Simulation summary

Q: What does HSE06 on r²SCAN geometries give for a hydroxyl's H at an O vacancy holding two H (charge +2) in amorphous In-Ga oxide (In:Ga = 3:1) (remark: such values missed their lab check, which had only other elements; a learned potential made the glass; some sites include a lasting rearrangement of the glass)?
A: The size of the quadrupole coupling C_Q of ²H (mean over 8 sites) is 0.230 MHz, the size of the quadrupole coupling C_Q of ²H (lowest of 8 sites) is 0.152 MHz, the size of the quadrupole coupling C_Q of ²H (highest of 8 sites) is 0.291 MHz, the scatter (1σ) of the size of the quadrupole coupling C_Q of ²H (over 8 sites) is 0.049 MHz, the size of the quadrupole coupling C_Q of ²H (mean over the 4 sites where its O is bonded to 2 In and 1 Ga) is 0.245 MHz and the size of the quadrupole coupling C_Q of ²H (mean over the 3 sites where its O is bonded to 3 In) is 0.215 MHz.

Task: estimate the HSE06 result for Ge substituting for Cd in CdTe (spin-polarized, total moment 0 μB at charge state +2 and 1 μB at charge state +1) (remark: such values missed their lab check).
Answer: emission width at 0 K (electron capture at charge +2) 0.18 eV